Computed values

crystal; symmetry; case; theory; remark; result
IrFeSi2; P4/mmm; -; DFT-PBEsol; -; Debye temperature from elastic constants 433.5 K
LaNi2BiC; Cmcm; -; DFT-HSE06; -; computed energy gap 0.00 eV
Bi4TeSO12; C222; -; rMS-RPBEl; doubtful; hole effective mass (harmonic mean over directions) 1.782 m0
TlNiSc2; P4/mmm; -; MS0; -; formation energy per atom -0.47 eV per atom
In2Cu2Te3S; C2; -; optB88-vdW; -; computed energy gap 0.16 eV
PdOsP; F-43m; on the lattice of OsPdAs; DFT-r2SCAN; -; lowest q = 0 optical phonon frequency ν_opt (minus sign if imaginary) 173.6 cm⁻¹
La2AsTe; P4/mmm; -; DFT-PBEsol; without LO-TO splitting; highest phonon wavenumber at q = 0 (without LO–TO splitting) 179 cm⁻¹
PdNb2; I4/mcm; -; MACE-MPA-0 (machine-learned potential); -; lowest q = 0 optical phonon frequency ν_opt (minus sign if imaginary) 77.92 cm⁻¹
W2SeSTe2; P1; -; HSE06+D3(BJ); -; formation energy per atom -0.44 eV per atom
HfAgPO5; C2/c; -; HLE16; -; "relative permittivity εr (electronic contribution, averaged over directions) 3.244; n∞ (orientational average) 1.801"
Cu2Ge3O8; C2/m; -; PET-OMat-S (machine-learned potential); not the ground state; volume 10.8 Å³ per atom
GaZn2CuSr; Imm2; -; PBEsol+D3(BJ); -; formation energy per atom -0.23 eV per atom